Calculated properties

When the band of the O-H stretch of hydrogen-bonded OH bonded to Hf (one mode per cell) at the reacting site before the step O-Hf(C5H5)(NMe2)(OH)* + H2O → O-Hf(C5H5)(OH)2* + HNMe2 (earlier: HfCp(NMe2)3 binds at O-H and loses NMe2 as HNMe2, then H2O replaces the grafted group's NMe2 with OH, releasing HNMe2) on α-cristobalite SiO2(101) with 4.9 single silanols per nm² (1.6 nm² cell) is calculated with rev-vdW-DF2 (remark: not checked against measurements), the IR intensity per cell with the field normal to the surface is 9.5 km/mol.